Calculated properties

1. wurtzite aluminium nitride in P6$_{3}$mc, at 4.5 GPa: PBE0@PBE calculated min. direct gap 6.380 eV; vs experiment: AlN (wurtzite, P63mc) at ambient pressure: band gap 6.2 eV (298 K)
2. Ba2LaTaO6 in R-3: CHGNet 0.3.0 (machine-learned potential) average volume per atom 17 Å3/atom